Simulation summary

r2SCAN meta-GGA predicts that an O atom (bonded to 3 Ga; 3.89 Å from the defect) at an O vacancy (charge +2; the missing O was bonded to 4 Ga; nearest metals Ga at 2.1 Å, Ga at 2.2 Å, Ga at 2.3 Å, Ga at 2.5 Å and Ga at 3.4 Å) in Ga$_2$O$_3$ in the amorphous phase (remark: such values missed their lab check; a learned potential made the glass) has an electric quadrupole coupling constant C_Q of the O-17 nucleus of 4.48 MHz and an EFG asymmetry parameter η of 0.49.
r2SCAN meta-GGA gives an O atom (bonded to 1 In and 2 Ga; 2.90 Å from the defect) (the lower in coupling of 2 such) at an O vacancy holding two H (charge 0; as two H on metals; the missing O was bonded to 2 In and 1 Ga; nearest metals Ga at 1.9 Å, Ga at 2.7 Å, In at 2.9 Å, Ga at 3.2 Å and In at 3.3 Å) in a-InGaO (In:Ga = 1:2) (remark: such values missed their lab check; a learned potential made the glass) an electric quadrupole coupling constant C_Q of the O-17 nucleus of 4.53 MHz and an EFG asymmetry parameter η of 0.77.
HSE06 on r2SCAN geometries predicts that an O atom (bonded to 1 Ga and 2 Zn; 3.39 Å from the defect) at interstitial H (charge -1; as a hydroxyl; nearest metals Zn at 2.5 Å, Ga at 2.6 Å, Ga at 2.6 Å, Zn at 2.7 Å and Zn at 2.9 Å) in a-GaZnO (Ga:Zn = 1:1) (remark: such values missed their lab check; a learned potential made the glass; metals trap two of the electrons) has an electric quadrupole coupling constant C_Q of the O-17 nucleus of 3.82 MHz.
LAK on r2SCAN geometries predicts that an O atom (bonded to 3 In and 1 Zn; 2.61 Å from the defect) at an O vacancy (charge +2; the missing O was bonded to 4 In; nearest metals In at 2.4 Å, In at 2.4 Å, In at 2.7 Å, In at 2.9 Å and Zn at 3.6 Å) in a-InZnO (In:Zn = 2:1) (remark: such values missed their lab check; a learned potential made the glass) has an electric quadrupole coupling constant C_Q of the O-17 nucleus of 4.07 MHz.
HSE06 on r2SCAN geometries gives an O atom (bonded to 2 Ga and 1 Zn; 3.35 Å from the defect) at an O vacancy (charge +2; the missing O was bonded to 1 In, 2 Ga and 1 Zn; nearest metals In at 2.2 Å, Ga at 2.3 Å, Ga at 2.3 Å, Zn at 2.4 Å and Ga at 3.2 Å) in non-crystalline In–Ga–Zn oxide with [In]:[Ga]:[Zn] = 1:2:1 (remark: such values missed their lab check; a learned potential made the glass; includes a lasting rearrangement of the glass) an electric quadrupole coupling constant C_Q of the O-17 nucleus of 5.01 MHz.
HSE06 on r2SCAN geometries gives an O atom (bonded to 2 Ga and 1 Zn; 3.44 Å from the defect) at interstitial H (charge -1; as H on metal; nearest metals Zn at 1.6 Å, Zn at 1.9 Å, Ga at 2.5 Å, Zn at 2.6 Å and Ga at 3.0 Å) in amorphous In-Ga-Zn oxide (In:Ga:Zn = 1:1:2) (remark: such values missed their lab check; a learned potential made the glass; usually not the lowest form at this charge) an electric quadrupole coupling constant C_Q of the O-17 nucleus of 5.96 MHz.
LAK on r2SCAN geometries gives an O atom (bonded to 2 In and 1 Ga; 2.61 Å from the defect) at an O vacancy holding one H (charge -1; as H on metal; the missing O was bonded to 1 In and 2 Ga; nearest metals Ga at 1.6 Å, In at 1.7 Å, Ga at 2.2 Å, Ga at 3.3 Å and In at 3.4 Å) in a-InGaO (In:Ga = 1:5) (remark: such values missed their lab check; a learned potential made the glass; metals trap two of the electrons, and in HSE06 such forms are almost never as stable as charge +1; includes a lasting rearrangement of the glass) an electric quadrupole coupling constant C_Q of the O-17 nucleus of 4.27 MHz.
r2SCAN meta-GGA gives an O atom (bonded to 1 In, 2 Ga and 1 Zn; 2.93 Å from the defect) at interstitial H (charge -1; as H on metal; nearest metals In at 1.8 Å, Ga at 2.0 Å, Zn at 2.0 Å, Ga at 2.8 Å and Ga at 3.1 Å) in non-crystalline In–Ga–Zn oxide with [In]:[Ga]:[Zn] = 3:2:1 (remark: such values missed their lab check; a learned potential made the glass; usually not the lowest form at this charge) an electric quadrupole coupling constant C_Q of the O-17 nucleus of 2.33 MHz and an EFG asymmetry parameter η of 0.63.
r2SCAN with semicore states gives an O atom (bonded to 2 In and 2 Zn at 2.03 to 2.16 Å) in non-crystalline In–Ga–Zn oxide with [In]:[Ga]:[Zn] = 2:3:1 (undefected host, quenched structure no. 7) (remark: such values missed their lab check; a learned potential made the glass) an electric quadrupole coupling constant C_Q of the O-17 nucleus of 3.06 MHz.
HSE06 on r2SCAN geometries gives an O atom (bonded to 1 In and 3 Zn; 2.78 Å from the defect) at an O vacancy holding two H (charge +2; as one H on metal and a hydroxyl; the missing O was bonded to 2 In and 2 Zn; nearest metals In at 2.1 Å, Zn at 2.1 Å, Zn at 2.4 Å, In at 2.8 Å and Zn at 3.0 Å) in a-InZnO (In:Zn = 1:2) (remark: such values missed their lab check; a learned potential made the glass) an electric quadrupole coupling constant C_Q of the O-17 nucleus of -1.28 MHz.
r2SCAN meta-GGA predicts that an O atom (bonded to 3 Ga; 2.83 Å from the defect) at an O vacancy (charge 0; the missing O was bonded to 3 Ga and 1 Zn; nearest metals Ga at 1.6 Å, Ga at 1.8 Å, Ga at 2.1 Å, Zn at 2.7 Å and Ga at 3.5 Å) in a-GaZnO (Ga:Zn = 5:1) (remark: such values missed their lab check; a learned potential made the glass) has an electric quadrupole coupling constant C_Q of the O-17 nucleus of 5.43 MHz and an EFG asymmetry parameter η of 0.31.
HSE06 on r2SCAN geometries predicts that an O atom (bonded to 1 Ga and 3 Zn; 3.96 Å from the defect) at interstitial H (charge -1; as a hydroxyl; nearest metals Zn at 2.5 Å, Zn at 2.5 Å, Zn at 3.3 Å, Zn at 3.4 Å and Zn at 3.6 Å) in a-GaZnO (Ga:Zn = 1:5) (remark: such values missed their lab check; a learned potential made the glass; it may ionize in a larger cell; metals trap two of the electrons, and in HSE06 such forms are almost never as stable as charge +1) has an electric quadrupole coupling constant C_Q of the O-17 nucleus of 2.91 MHz.
r2SCAN meta-GGA gives an O atom (of a hydroxyl; neighbours In at 2.15 Å (which has 6 O), In at 2.16 Å (6 O); H at 0.969 Å; 0.97 Å from the defect) at interstitial H (charge +1; as a hydroxyl; nearest metals In at 2.5 Å, In at 2.6 Å, In at 2.8 Å, Ga at 2.9 Å and In at 3.0 Å) in a-InGaO (In:Ga = 2:1) (remark: such values missed their lab check; a learned potential made the glass; includes a lasting rearrangement of the glass) an electric quadrupole coupling constant C_Q of the O-17 nucleus of -6.78 MHz and an EFG asymmetry parameter η of 0.52.
r2SCAN with semicore states predicts that an O atom (bonded to 3 Ga at 1.84 to 1.91 Å) (the 2nd highest in coupling of 3 such) in non-crystalline In–Ga–Zn oxide with [In]:[Ga]:[Zn] = 1:4:1 (undefected host, quenched structure no. 4) (remark: such values missed their lab check; a learned potential made the glass) has an electric quadrupole coupling constant C_Q of the O-17 nucleus of 6.08 MHz.
LAK on r2SCAN geometries predicts that an O atom (bonded to 2 In and 1 Ga; 2.73 Å from the defect) at an O vacancy holding one H (charge -1; as H on metal; the missing O was bonded to 3 In and 1 Zn; nearest metals In at 1.9 Å, Zn at 2.2 Å, In at 2.3 Å, In at 2.5 Å and Ga at 3.2 Å) in non-crystalline In–Ga–Zn oxide with [In]:[Ga]:[Zn] = 4:1:1 (remark: such values missed their lab check; a learned potential made the glass; it may ionize in a larger cell; metals trap two of the electrons, and in HSE06 such forms are almost never as stable as charge +1) has an electric quadrupole coupling constant C_Q of the O-17 nucleus of 3.71 MHz.
r2SCAN meta-GGA gives an O atom (bonded to 2 In and 1 Ga; 2.66 Å from the defect) at interstitial H (charge +1; as a hydroxyl; nearest metals Ga at 2.2 Å, In at 2.6 Å, In at 2.6 Å, In at 2.7 Å and In at 2.7 Å) in a-InGaO (In:Ga = 3:1) (remark: such values missed their lab check; a learned potential made the glass) an electric quadrupole coupling constant C_Q of the O-17 nucleus of 4.47 MHz and an EFG asymmetry parameter η of 0.29.
LAK on r2SCAN geometries gives an O atom (bonded to 3 In and 1 Zn; 2.31 Å from the defect) at interstitial H (charge -1; as H on metal; nearest metals In at 1.8 Å, In at 2.2 Å, In at 2.8 Å, In at 3.0 Å and In at 3.3 Å) in a-InZnO (In:Zn = 5:1) (remark: such values missed their lab check; a learned potential made the glass; the structure isn't a minimum in HSE06; usually not the lowest form at this charge) an electric quadrupole coupling constant C_Q of the O-17 nucleus of 4.21 MHz.
HSE06 on r2SCAN geometries gives an O atom (bonded to 1 In, 1 Ga and 2 Zn; 3.63 Å from the defect) at interstitial H (charge -1; as a hydroxyl; nearest metals Ga at 2.4 Å, Ga at 2.6 Å, Ga at 2.6 Å, Zn at 2.7 Å and Zn at 2.8 Å) in non-crystalline In–Ga–Zn oxide with [In]:[Ga]:[Zn] = 1:1:4 (remark: such values missed their lab check; a learned potential made the glass; it may ionize in a larger cell; metals trap two of the electrons, and in HSE06 such forms are almost never as stable as charge +1; includes a lasting rearrangement of the glass) an electric quadrupole coupling constant C_Q of the O-17 nucleus of -2.58 MHz.
r2SCAN with semicore states predicts that an O atom (bonded to 1 Ga and 3 Zn at 1.96 to 2.03 Å) in non-crystalline In–Ga–Zn oxide with [In]:[Ga]:[Zn] = 2:1:3 (undefected host, quenched structure no. 6) (remark: such values missed their lab check; a learned potential made the glass) has an electric quadrupole coupling constant C_Q of the O-17 nucleus of -3.16 MHz.
LAK on r2SCAN geometries gives an O atom (bonded to 1 In and 3 Zn; 3.49 Å from the defect) at an O vacancy holding one H (charge +1; as H on metal; the missing O was bonded to 2 In and 2 Zn; nearest metals Zn at 2.0 Å, In at 2.2 Å, Zn at 2.3 Å, In at 2.4 Å and In at 2.8 Å) in a-InZnO (In:Zn = 1:5) (remark: such values missed their lab check; a learned potential made the glass) an electric quadrupole coupling constant C_Q of the O-17 nucleus of 3.01 MHz.
r2SCAN with semicore states predicts that an O atom (bonded to 1 In and 2 Zn at 1.90 to 2.00 Å) in amorphous In-Ga-Zn oxide (In:Ga:Zn = 5:1:3) (defect-free, quenched sample 6) (remark: such values missed their lab check; a learned potential made the glass) has an electric quadrupole coupling constant C_Q of the O-17 nucleus of 4.10 MHz.
LAK on r2SCAN geometries gives an O atom (bonded to 3 Ga; 3.68 Å from the defect) at an O vacancy (charge +2; the missing O was bonded to 3 Ga; nearest metals Ga at 2.0 Å, Ga at 2.2 Å, Ga at 2.3 Å, Ga at 3.2 Å and In at 3.5 Å) in a-InGaO (In:Ga = 1:1) (remark: such values missed their lab check; a learned potential made the glass) an electric quadrupole coupling constant C_Q of the O-17 nucleus of 4.89 MHz.
r2SCAN meta-GGA gives an O atom (bonded to 2 Ga and 1 Zn; 3.78 Å from the defect) at an O vacancy (charge +2; the missing O was bonded to 1 In and 3 Zn; nearest metals Zn at 2.0 Å, Zn at 2.0 Å, In at 2.4 Å, Zn at 2.5 Å and Zn at 2.9 Å) in non-crystalline In–Ga–Zn oxide with [In]:[Ga]:[Zn] = 1:3:6 (remark: such values missed their lab check; a learned potential made the glass) an electric quadrupole coupling constant C_Q of the O-17 nucleus of 4.77 MHz and an EFG asymmetry parameter η of 0.36.
LAK on r2SCAN geometries gives an O atom (bonded to 2 In and 1 Zn; to 3 In and 1 Zn without the defect; 2.85 Å from the defect) at an O vacancy holding one H (charge -1; as H on metal; the missing O was bonded to 3 In and 1 Ga; nearest metals Ga at 1.6 Å, In at 1.8 Å, In at 2.3 Å, In at 2.7 Å and In at 3.4 Å) in amorphous In-Ga-Zn oxide (In:Ga:Zn = 3:1:1) (remark: such values missed their lab check; a learned potential made the glass; metals trap two of the electrons, and in HSE06 such forms are almost never as stable as charge +1) an electric quadrupole coupling constant C_Q of the O-17 nucleus of 3.72 MHz.